* intermetallic Y3V4Ni2 (Fddd): r2SCAN meta-GGA density 5.90 g/cm³, cohesive energy 4.43 eV/atom, states at Fermi level 0.976 per eV per atom
* MnRuCu3As (Cmcm): r2SCAN meta-GGA formation energy -0.14 eV/atom
* intermetallic CoAg6Sn (P31m): r2SCAN meta-GGA density 9.84 g/cm³, energy above competing phases 43 meV/atom, cohesive energy 3.11 eV/atom, states at Fermi level 0.32 per eV per atom
* yttrium boride (Y4B) (Cmcm): r2SCAN meta-GGA volume 27.4 Å³/atom